Computed values

With r2SCAN, we obtain for a hafnium dopant on a vanadium site in V₂TaGe₆ (No. 21) (1 in 8) a substitutional energy of -0.76 eV.
Calculations on Hf4Zr2CoBi2 (Amm2) with PBEsol yield a density of states N(E) averaged over approximately E_F ± 0.4 eV of 0.785 states/eV per atom.
Calculations on O substituting for C in Zr3AlC2 MAX phase (P63/mmc) (6.25% O) with LDA yield a density of states N(E) averaged over approximately E_F ± 0.4 eV of 0.312 states/eV per atom.
Calculations on neutral germanium on the tellurium site (site 4 of 4) in Sn₂Ge₃SeTe₄ (No. 8) (30-atom cell, from the pure elements) with HSE06 (remark: doubtful: it includes the strain energy of another functional's geometry) yield an energy of formation of 1.82 eV.
Calculations on a stannite-type HgCu₂SiTe₄(100) slab (9.1 Å film) with LDA yield a calculated band gap of 0.00 eV.
With r2SCAN+D4, we obtain for neutral arsenic on the indium site (site 3 of 4) in Al₃In₄AsSb₆ (No. 1) (28-atom cell, from the pure elements) an energy of formation of 1.70 eV.
With SOGGA11, we obtain for neutral copper in an interstitial position in FeBaS₂O₈ (No. 147) (36-atom cell) a total spin moment per cell of 11 μB and a largest on-site spin moment of 3.412 μB.
Calculations on the (10-11) surface of TaNiSi (R-3m) (13.2 Å film) with MS-PBEl yield a density of states N(E) averaged over approximately E_F ± 0.2 eV of 0.718 states/eV per atom.
Calculations on a LaBaSi₂(100) slab (No. 63) (11.4 Å film) with r2SCAN+rVV10 yield a work function of 3.07 eV.
With PBEsol, we obtain for La₄AsTe₃ (No. 139) a density of states N(E) averaged over approximately E_F ± 0.4 eV of 0.579 states/eV per atom, a Voigt–Reuss–Hill shear modulus of 30.74 GPa, a Hill Young's modulus E_H of 79.51 GPa, an elastic tensor component C11 of 164.9 GPa, an elastic tensor component C12 of 14.66 GPa and an elastic tensor component C13 of 14.16 GPa.
Calculations on a NbZr₃N₃(110) slab (No. 63) (12.6 Å film) with BEEF-vdW yield a work function of 3.46 eV.
Calculations on Ca₆SrBaSe₈ (No. 44) with r2SCAN0 yield a calculated band gap of 3.93 eV.
Calculations on NiTi₂B₂ (No. 127) with r2SCAN+rVV10 yield a density of states N(E) averaged over approximately E_F ± 0.4 eV of 0.546 states/eV per atom.
Calculations on CuTiZr (No. 107) with LDA (remark: doubtful: it includes the strain energy of another functional's geometry) yield a ΔH_f of -0.10 eV atom⁻¹.
Calculations on HfBa₄O₆ (No. 167) with r2SCAN yield a lattice constant a of 10.39 Å and a lattice constant c of 12.91 Å.
With r2SCAN, we obtain for the (110) surface of ReGaSi (P4/nmm) (11.2 Å film) a specific surface energy of 2.14 J m-2.
With GAM, we obtain for a (001)-oriented film of In₈Mg (about 10 Å thick, with Cd for the outermost In) (remark: doubtful) a density of states N(E) averaged over approximately E_F ± 0.2 eV of 0.551 states/eV per atom.
Calculations on SrCaZn2As3 (P-1) with HISS yield a calculated maximum gap around the Fermi energy of 1.125 eV and a calculated energy of the lowest unoccupied state relative to the highest occupied state of 1.125 eV.
With r2SCAN, we obtain for a neutral Ni vacancy (site 2 of 2) in Ni2PbPtO6 (R3) (40-atom cell) a density of states N(E) averaged over approximately E_F ± 0.4 eV of 0.156 states/eV per atom, a total spin moment per cell of 0.029 μB and a largest on-site spin moment of 1.615 μB.
With r2SCAN+D3(BJ)-ATM, we obtain for a neutral vacancy on the tantalum sublattice (site 1 of 2) in Ti₂WTa₃C₆ (No. 2) (24-atom cell, from the pure elements) (remark: doubtful: it includes the strain energy of another functional's geometry) an energy of formation of 5.24 eV.
Calculations on a NiScLaP₂(101̄0) slab (No. 186) (3.5 Å film) with r2SCAN+rVV10 yield an ionization energy of 2.77 eV.
Calculations on a (110) film of GaN (about 8 Å thick, with Sc for the outermost Ga) with PBEsol yield a calculated band gap of 0.60 eV.
Calculations on SnCdPbTe₃ (No. 44) with r2SCAN+SOC (remark: doubtful: it includes the strain energy of another functional's geometry) yield a ΔH_f of -0.35 eV atom⁻¹.
Calculations on a GaCuAu₄(100) slab (No. 65) (8.3 Å film) with r2SCAN+rVV10 yield a density of states N(E) averaged over approximately E_F ± 0.2 eV of 0.271 states/eV per atom.